Task: estimate the r2SCAN+rVV10 result for a Pbcn Hf0.5Zr0.5O2 (111) slab in vacuum (5 cation layers) (4.9 × 5.7 × 5.2 Å cell setting, Hf/Zr ordered in alternate layers, 2 O removed per 48 Å² of each surface and 2 F added per atom removed) (remark: not checked against measurements).
Answer: average M–O_3c bond length at the higher-vacuum-level surface 2.10 Å and average Bader charge of O bonded to 3 cations at the surface with the higher vacuum level -1.34 e